When AlNbCN [P-6m2] is calculated with TPSS, the computed bandgap energy is 0.00 eV.
We ran rMS-RPBEl on C7H8S [P21] (at 2 GPa) and found that its computed bandgap energy is 3.88 eV.
When ordered Hg0.2Mg0.8Se0.4Te0.6 [R3m, rhombohedral] ([11-20] axis strained uniaxially by +0.8%) is calculated with HSE06 hybrid DFT, the computed bandgap energy is 1.53 eV.
When ScAgNiGa [P63mc, hexagonal] is calculated with PBEsol+DMFT, the computed bandgap energy is 0.00 eV.